First-principles data

CHCCC* fragmentation step giving CHC* + C2* on an Ru(0001) slab
functional: harmonic transition-state theory on r²SCAN+rVV10//rev-vdW-DF2
remark: the same calculation in rev-vdW-DF2 missed its lab check on barriers
log10 of the forward rate coefficient in s⁻¹ at 200 °C: -0.2
log10 of the forward rate coefficient in s⁻¹ at 300 °C: 2.0
log10 of the forward rate coefficient in s⁻¹ at 400 °C: 3.6
lg(k_rev/s⁻¹) at 300 °C, site-normalised, unit coverages: -0.8

rearrangement of a ring-shaped C5 cluster adsorbed on Mo(321) into adsorbed CCCCC, ring-C5: a ring of bare carbon atoms
functional: harmonic transition-state theory on rev-vdW-DF2
remark: this method missed its lab check on barriers
log10 of the forward rate coefficient in s⁻¹ at 200 °C: 9.7
log10 of the forward rate coefficient in s⁻¹ at 300 °C: 10.3
log10 of the forward rate coefficient in s⁻¹ at 400 °C: 10.7
base-10 logarithm of the reverse reaction rate constant in s⁻¹ at 300 °C: -7.3